Computed values

| crystal | symmetry | system | method | remark | result |
|---|---|---|---|---|---|
| bare Cu(111) | - | O atom (bonded to N) of intact adsorbed NO, coverage 1.14 per nm² | r2SCAN+rVV10 | - | r(O-N) 1.20 Å; height above the topmost non-hydrogen atom of the adsorbate-free surface 2.6 Å |
| adsorbate-free (111) surface of CoSi2 with Si/Co/Si as its top three atomic layers | - | O atom (bonded to N, and to Si of the surface) of intact adsorbed Co(CO)3(NO), adsorption density 0.91 nm⁻² | r2SCAN+rVV10 | at best metastable, as a reacted form is lower | r(O-N) 1.44 Å; d(O–Si_surf) 1.76 Å; height above the topmost non-hydrogen atom of the adsorbate-free surface 1.5 Å |
| wurtzite AlN | P63mc | interstitial O, charge 0, Cs symmetry | PBEsol at r2SCAN's lattice | - | oxygen–nitrogen bond distance in the defect center 1.465 Å |
| pristine NiSi(010) in the Pnma setting with b as the smallest lattice parameter | - | O atom (bonded to N, and to Si of the surface) of intact adsorbed NO, adsorption density 0.89 nm⁻² | r2SCAN+rVV10 | the thin slab distorts; the surface is metastable, as it has a lower form; at best metastable, as a reacted form is lower | r(O-N) 1.46 Å; d(O–Si_surf) 1.69 Å; height above the topmost non-hydrogen atom of the adsorbate-free surface 1.3 Å |
| beta-Si3N4 | P63/m | interstitial O, charge 0, Cs symmetry | HSE06 at r2SCAN's lattice | - | oxygen–nitrogen bond distance in the defect center 1.483 Å |
| gaseous nitrous oxide (N2O) | - | O atom (bonded to N), free molecule | r2SCAN+rVV10 | - | r(O-N) 1.18 Å |
| clean C54-TiSi2(001) | - | O atom (bonded to N, and to Ti of the surface) of intact adsorbed NO, adsorption density 0.64 nm⁻² | r2SCAN+rVV10 | the thin slab distorts; the surface is metastable, as it has a lower form; at best metastable, as a reacted form is lower | r(O-N) 1.39 Å; d(O–Ti_surf) 1.93 Å; height above the topmost non-hydrogen atom of the adsorbate-free surface 1.9 Å |
| clean Si(100)-p(2×2) with buckled dimers | - | O atom (bonded to N, and to Si of the surface) of intact adsorbed Co(CO)3(NO), adsorption density 0.85 nm⁻² | r2SCAN+rVV10 | - | r(O-N) 1.46 Å; d(O–Si_surf) 1.72 Å; height above the topmost non-hydrogen atom of the adsorbate-free surface 1.1 Å |
| clean TiN(100) | - | O atom (bonded to N, and to Ti of the surface) of intact adsorbed NO, adsorption density 0.86 nm⁻² | r2SCAN+rVV10 | - | r(O-N) 1.32 Å; d(O–Ti_surf) 1.95 Å; height above the topmost non-hydrogen atom of the adsorbate-free surface 2.0 Å |
| surface of dried amorphous SiO2, with exposed Si atoms under strain and 1.4 free OH per square nanometre | - | surface O atom (bonded to N of the adsorbate; 0.6 Å below the adsorbate-free surface's top heavy atom) beside reacted NF3 (split into FNO (with O from the slab, with no bond to the surface) and 2 × F (on Si)), adsorption density 0.69 nm⁻² | r2SCAN+rVV10 | one small patch, and a learned potential made the glass; the surface is metastable, as it has a lower form; other products may be lower | bond length between surface O and adsorbate N 1.11 Å |